Simulation summary

Calculations on ScSnSe2I in #119 (+1% uniaxial strain along [001]) with DFT (PBE) yield a strain energy Es of 0.549 meV atom⁻¹ and a σ_uniaxial (tensile > 0) of 0.535 GPa. Calculations on Ni6CuAl in #123 (+5.4% shear strain between [001] and [110]) with EAM (force field) yield a strain energy Es of 9.409 meV atom⁻¹ and a shear stress τ of 4.782 GPa. Calculations on ordered Ge1.5Si1.5N4 in #5 (-1.5% uniaxial strain along [001]) with DFT (PBEsol) yield a strain energy Es of 1.459 meV atom⁻¹ and a σ_uniaxial (tensile > 0) of -2.778 GPa. Calculations on PtSn4 in Ccce (+1% biaxial strain in the (001) plane) with PET-OMat-S (machine-learned potential) yield a strain energy Es of 1.316 meV atom⁻¹ and a ⟨σ∥⟩ (tension positive) of 0.867 GPa. Calculations on Pt6PbSb in #123 (-1.5% uniaxial strain along [110]) with RPBE yield a strain energy Es of 1.207 meV atom⁻¹ and a σ_uniaxial (tensile > 0) of -1.542 GPa. With PBE+D3(BJ), we obtain for W4SSe7 in P3m1 (+2% biaxial strain in the (0001) plane, other dimensions held) a strain energy Es of 10.67 meV atom⁻¹ and a ⟨σ∥⟩ (tension positive) of 4.484 GPa. Calculations on bulk Janus 3R-MoSSe (-1% uniaxial strain along [11-20]) with MACE-MPA-0+D3(BJ) (machine-learned potential) yield a strain energy Es of 1.388 meV atom⁻¹ and a σ_uniaxial (tensile > 0) of -2.396 GPa. Calculations on ordered Sn0.25Ge0.75S in #6 (+1% uniaxial strain along [100], other dimensions held) with PET-OMAD-S (machine-learned potential) yield a strain energy Es of 0.466 meV atom⁻¹ and a σ_uniaxial (tensile > 0) of 0.710 GPa. With EAM (force field), we obtain for Pt4Au3 in R3m (+2% uniaxial strain along [0001]) a strain energy Es of 2.935 meV atom⁻¹ and a σ_uniaxial (tensile > 0) of 2.738 GPa. With PET-OMat-S (machine-learned potential), we obtain for Ba2ZrTe4 in I4/mmm (-0.8% biaxial strain in the (001) plane) a strain energy Es of 1.031 meV atom⁻¹ and a ⟨σ∥⟩ (tension positive) of -0.527 GPa. With PET-OMAD-S+D3(BJ) (machine-learned potential), we obtain for Hg2ZnTe3 in Imm2 (+0.75% biaxial strain in the (010) plane) a strain energy Es of 0.779 meV atom⁻¹ and a ⟨σ∥⟩ (tension positive) of 0.533 GPa. Calculations on alpha-quartz SiO2 in #154 (-1% uniaxial strain along [0001]) with MACE-MPA-0 (machine-learned potential) yield a strain energy Es of 0.374 meV atom⁻¹ and a σ_uniaxial (tensile > 0) of -0.891 GPa.